compound	symmetry	theory	remark	result
TiTa2Mo6	P-31m	EAM (force field)	-	GH 97.65 GPa; aggregate Young's modulus Y (VRH) 255.7 GPa; C11 358.2 GPa; C12 155.9 GPa; C13 153.6 GPa; C33 368.5 GPa
Y2ZrIn2	Immm	SevenNet-l3i5 (machine-learned potential)	doubtful: it relaxed to a cell whose proportions differ from the given one's by over 8%	GH 19.79 GPa; aggregate Young's modulus Y (VRH) 53.94 GPa; Poisson's ratio (Hill) 0.362; vL (polycrystal) 3.886 km s⁻¹; transverse acoustic velocity vT in polycrystalline form 1.805 km s⁻¹; Debye characteristic temperature from elastic data 201.1 K
InAl4BP6	P3m1	GFN1-xTB (tight binding)	-	GH 31.24 GPa; aggregate Young's modulus Y (VRH) 82.57 GPa; C11 114.2 GPa; C12 61.65 GPa; C13 47.19 GPa; C33 156.1 GPa
CsVSSe2	P-1	MACE-MPA-0 (machine-learned potential)	-	GH 6.06 GPa; aggregate Young's modulus Y (VRH) 15.52 GPa; Poisson's ratio (Hill) 0.280; vL (polycrystal) 2.225 km s⁻¹; transverse acoustic velocity vT in polycrystalline form 1.230 km s⁻¹; Debye characteristic temperature from elastic data 129.9 K
Zr2HfGeO8	I-4	r²SCAN	-	GH 54.02 GPa; aggregate Young's modulus Y (VRH) 149.9 GPa; highest phonon frequency at q = 0 for the cell used in the calculation 762.8 cm⁻¹; enthalpy of mixing ΔH_mix from the I41/a end members ZrGeO4 and ZrHfO4 -11.77 meV per atom; Poisson's ratio (Hill) 0.388
Zr2PtS4Se2	P3m1	rVV10	-	GH 25.67 GPa; aggregate Young's modulus Y (VRH) 63.78 GPa; C11 133.4 GPa; C12 32.64 GPa; C13 15.44 GPa
Sr2MnMgO2Se2	Cm	GGA-PBEsol	-	GH 27.24 GPa; aggregate Young's modulus Y (VRH) 70.78 GPa; highest phonon frequency at q = 0 for the cell used in the calculation 631.8 cm⁻¹; largest on-site spin moment 3.578 Bohr magnetons; Poisson's ratio (Hill) 0.299; vL (polycrystal) 4.629 km s⁻¹
BaBi2S3O3	Cm	SevenNet-0 (machine-learned potential)	-	GH 15.14 GPa; aggregate Young's modulus Y (VRH) 40.95 GPa; highest phonon frequency at q = 0 for the cell used in the calculation 467.3 cm⁻¹; Poisson's ratio (Hill) 0.352; vL (polycrystal) 3.462 km s⁻¹; transverse acoustic velocity vT in polycrystalline form 1.653 km s⁻¹
ordered In0.75Al0.25P0.5Sb0.5	P3m1	GGA-PBEsol	-	GH 25.57 GPa; aggregate Young's modulus Y (VRH) 66.38 GPa; C11 90.88 GPa; C12 40.36 GPa; C13 29.75 GPa; C33 112.3 GPa
Pd2AgAu	P2/m	SevenNet-0 (machine-learned potential)	-	GH 24.44 GPa; aggregate Young's modulus Y (VRH) 69.00 GPa; Poisson's ratio (Hill) 0.411; vL (polycrystal) 3.553 km s⁻¹; transverse acoustic velocity vT in polycrystalline form 1.378 km s⁻¹; Debye characteristic temperature from elastic data 182.0 K
InNiF6	R-3	PET-OMat-S (machine-learned potential)	-	GH 26.51 GPa; aggregate Young's modulus Y (VRH) 63.13 GPa; C11 64.06 GPa; C12 -3.74 GPa; C13 34.41 GPa; C33 86.03 GPa
CdZn3O4	Amm2	SevenNet-0 (machine-learned potential)	-	GH 27.07 GPa; aggregate Young's modulus Y (VRH) 75.13 GPa; Poisson's ratio (Hill) 0.388; vL (polycrystal) 5.186 km s⁻¹; transverse acoustic velocity vT in polycrystalline form 2.221 km s⁻¹; Debye characteristic temperature from elastic data 309.4 K
AgHTe	P21/m	GGA-PBEsol	-	GH 16.64 GPa; aggregate Young's modulus Y (VRH) 41.66 GPa; Poisson's ratio (Hill) 0.252; vL (polycrystal) 2.726 km s⁻¹; transverse acoustic velocity vT in polycrystalline form 1.570 km s⁻¹; Debye characteristic temperature from elastic data 193.2 K
Rb4PdPtSe4	C2/m	GGA-PBEsol	-	GH 14.82 GPa; aggregate Young's modulus Y (VRH) 38.21 GPa; highest phonon frequency at q = 0 for the cell used in the calculation 236.2 cm⁻¹; enthalpy of mixing ΔH_mix from the Immm end members Rb2PdSe2 and Rb2PtSe2 1.569 meV per atom; Poisson's ratio (Hill) 0.290; vL (polycrystal) 2.998 km s⁻¹
LaAu4Sn	P6/mmm	PET-OMat-S (machine-learned potential)	-	GH 12.97 GPa; aggregate Young's modulus Y (VRH) 36.97 GPa; C11 124.6 GPa; C12 105.7 GPa; C13 54.69 GPa; C33 95.34 GPa
GaBNP	Pmc21	PET-OMAD-S (machine-learned potential)	-	GH 97.85 GPa; aggregate Young's modulus Y (VRH) 244.4 GPa; Poisson's ratio (Hill) 0.249; empirically predicted hardness HV 14.78 GPa; vL (polycrystal) 8.093 km s⁻¹; transverse acoustic velocity vT in polycrystalline form 4.679 km s⁻¹
Lu2AsPO8	I-4m2	PET-OMAD-S (machine-learned potential)	-	GH 55.22 GPa; aggregate Young's modulus Y (VRH) 145.6 GPa; highest phonon frequency at q = 0 for the cell used in the calculation 999.7 cm⁻¹; enthalpy of mixing ΔH_mix from the I41/amd end members LuPO4 and LuAsO4 5.126 meV per atom; Poisson's ratio (Hill) 0.319; vL (polycrystal) 5.612 km s⁻¹
Cs3KGaI5	P1	r²SCAN	-	GH 4.07 GPa; aggregate Young's modulus Y (VRH) 10.51 GPa; highest phonon frequency at q = 0 for the cell used in the calculation 107.5 cm⁻¹; enthalpy of mixing ΔH_mix from the I4 end members K4GaI5 and Cs4GaI5 7.155 meV per atom; Poisson's ratio (Hill) 0.293; vL (polycrystal) 1.960 km s⁻¹
MgIn2GeO6	R3	SevenNet-0+D3(BJ) (machine-learned potential)	-	GH 68.01 GPa; aggregate Young's modulus Y (VRH) 176.5 GPa; C11 275.9 GPa; C12 130.0 GPa; C13 84.09 GPa; C33 194.0 GPa
AgCdCl3	C2/m	r²SCAN	-	GH 8.04 GPa; aggregate Young's modulus Y (VRH) 22.03 GPa; Poisson's ratio (Hill) 0.370; vL (polycrystal) 2.986 km s⁻¹; transverse acoustic velocity vT in polycrystalline form 1.355 km s⁻¹; Debye characteristic temperature from elastic data 156.0 K
Nb4Rh4SbAs3	P-43m	MACE-MPA-0 (machine-learned potential)	-	GH 30.10 GPa; aggregate Young's modulus Y (VRH) 85.16 GPa; C11 203.2 GPa; C12 147.2 GPa; C44 31.58 GPa; Poisson's ratio (Hill) 0.414
LaBiGa2O6	Imm2	GGA-PBEsol	-	GH 71.32 GPa; aggregate Young's modulus Y (VRH) 187.7 GPa; Poisson's ratio (Hill) 0.316; vL (polycrystal) 5.657 km s⁻¹; transverse acoustic velocity vT in polycrystalline form 2.933 km s⁻¹
Hg2Zn3CdSe6	P1	PET-OMat-S (machine-learned potential)	-	GH 20.03 GPa; aggregate Young's modulus Y (VRH) 52.79 GPa; highest phonon frequency at q = 0 for the cell used in the calculation 202.7 cm⁻¹; enthalpy of mixing ΔH_mix from the Cc end members HgZn2Se3 and HgCd2Se3 4.777 meV per atom; Poisson's ratio (Hill) 0.318; vL (polycrystal) 3.508 km s⁻¹
TaCoGe	P63mc	HSE	-	GH 109.9 GPa; aggregate Young's modulus Y (VRH) 279.3 GPa; C11 379.4 GPa; C12 159.9 GPa; C13 124.8 GPa; C33 281.4 GPa
AuBPAs	Pmm2	PET-OMat-S (machine-learned potential)	-	GH 58.12 GPa; aggregate Young's modulus Y (VRH) 147.3 GPa; Poisson's ratio (Hill) 0.268; vL (polycrystal) 4.844 km s⁻¹; transverse acoustic velocity vT in polycrystalline form 2.729 km s⁻¹; Debye characteristic temperature from elastic data 353.7 K
YNb2Ru3	P4/mmm	PET-OMat-S (machine-learned potential)	-	GH 56.85 GPa; aggregate Young's modulus Y (VRH) 151.2 GPa; C11 279.8 GPa; C12 97.38 GPa; C13 112.0 GPa; C33 165.6 GPa
CsSnGaF6	P1	r²SCAN	-	GH 11.66 GPa; aggregate Young's modulus Y (VRH) 29.61 GPa; Poisson's ratio (Hill) 0.269; vL (polycrystal) 2.897 km s⁻¹; transverse acoustic velocity vT in polycrystalline form 1.627 km s⁻¹; Debye characteristic temperature from elastic data 204.8 K
ordered Cs0.5Rb0.5VN2	F-43m	GGA-PBEsol	-	GH 40.74 GPa; aggregate Young's modulus Y (VRH) 109.0 GPa; highest phonon frequency at q = 0 for the cell used in the calculation 1055 cm⁻¹; enthalpy of mixing ΔH_mix from the I-42d end members RbVN2 and CsVN2 1.938 meV per atom; Poisson's ratio (Hill) 0.338; vL (polycrystal) 6.116 km s⁻¹
Li2H4O2BrI	Pmm2	LDA	-	GH 13.81 GPa; aggregate Young's modulus Y (VRH) 35.78 GPa; Poisson's ratio (Hill) 0.295; vL (polycrystal) 3.784 km s⁻¹; transverse acoustic velocity vT in polycrystalline form 2.040 km s⁻¹
Ba2MgS3	Immm	GGA-PBEsol	-	GH 23.12 GPa; aggregate Young's modulus Y (VRH) 60.01 GPa; Poisson's ratio (Hill) 0.298; vL (polycrystal) 4.444 km s⁻¹; transverse acoustic velocity vT in polycrystalline form 2.386 km s⁻¹
Ni2AuSn	Cmcm	MACE-MPA-0 (machine-learned potential)	-	GH 35.57 GPa; aggregate Young's modulus Y (VRH) 98.62 GPa; Poisson's ratio (Hill) 0.386; vL (polycrystal) 3.980 km s⁻¹; transverse acoustic velocity vT in polycrystalline form 1.713 km s⁻¹; Debye characteristic temperature from elastic data 234.6 K
HfCo3Zn2	P4/mmm	PET-OMat-S (machine-learned potential)	-	GH 63.14 GPa; aggregate Young's modulus Y (VRH) 165.9 GPa; C11 189.5 GPa; C12 135.2 GPa; C13 111.8 GPa; C33 244.6 GPa